DFT results

Task: estimate the LAK on r²SCAN geometries result for an O atom (bonded to 2 Ga and 2 Zn; 3.13 Å from the defect) at interstitial H (charge +1; as a hydroxyl; nearest metals In at 2.5 Å, Ga at 2.5 Å, Zn at 2.5 Å, In at 2.5 Å and In at 3.0 Å) in amorphous InGaZnO4 (remark: such values missed their lab check; a learned potential made the glass).
Answer: oxygen-17 quadrupolar coupling C_Q 1.96 MHz

Q: What does r2SCAN meta-GGA give for an O atom (bonded to 1 In and 2 Zn at 1.89 to 2.12 Å) in a-In–Ga–Zn–O with cation ratio In:Ga:Zn = 2:2:1 (non-defective cell, melt-quench realization 2) (remark: such values missed their lab check; a learned potential made the glass)?
A: The oxygen-17 quadrupolar coupling C_Q is 4.65 MHz and the asymmetry parameter η of the electric field gradient tensor is 0.53.